First-principles data

At the SCAN+rVV10 level, a Ca_{La} center (next to 4 Pd and 8 Si) in La2PdSi3 (Fmmm, no. 69) (substituted fraction x = 1/8) (remark: doubtful: it includes the strain energy of another functional's geometry) shows an energy of substitution of 0.69 eV.

At the DFT-PBEsol level, a Ba_{Sr} center in SrCaN4 (C2, no. 5) (substituted fraction x = 1/4) shows a unit-cell edge length a of 6.451 Å, a cell parameter along the b axis of 4.043 Å, a cell length c of 6.659 Å, an avg. dopant–NN distance (10 neighbors) of 2.781 Å and a change in average atomic volume of 2.808 %.